Computed values

## bare, unpassivated (001) surface of the monoclinic polymorph of HfO2, F atom (bonded to B) of intact adsorbed BF3, surface coverage 0.95 nm⁻²
HSE06 ΔSCF on r2SCAN+rVV10 geometries results
remark: its lab check passed, but had no case like this; the surface is metastable, as it has a lower form; partly dissociated, with a bond stretched by over 18%; at best metastable, as a reacted form is lower; a bond of the surface opens
EB(F 1s) (adsorbate-free surface E_vac = 0, calibrated to one experimental line): 692.02 eV

## 2H-MoSe2, platinum at the molybdenum position (Pt(Mo))
DD-RSH-CAM results
zero-phonon line for electron capture in charge state 0: 0.71 eV
reorganization energy for electron capture by the q = 0 defect: 0.05 eV
vertical emission energy for radiative electron capture by the 0 state: 0.67 eV
emission FWHM at 300 K for electron capture in charge state 0: 0.12 eV

## Al(CH3)(ads) → Al(ads) + CH3(ads) on RuAl(110) with mixed Al/Ru termination
r2SCAN+rVV10//rev-vdW-DF2 results
remark: this method puts whole depositions too far uphill; the slab's lower magnetic state isn't used
reaction energy for separately adsorbed reactants and products: 0.33 eV

## low-cristobalite SiO2 (101) facet carrying trimethylsilyloxy groups at 2.4/nm² and OH at 2.4/nm², C atom (in a molecule with no bond to the surface; bonded to 3 H and C; one of 4 alike) of intact adsorbed Si(OEt)4, surface coverage 0.61 nm⁻²
r2SCAN ΔSCF on r2SCAN+rVV10 geometries results
remark: its lab check passed, but had no case like this; one of several forms of this termination
EB(C 1s) (adsorbate-free surface E_vac = 0, calibrated to one experimental line): 289.70 eV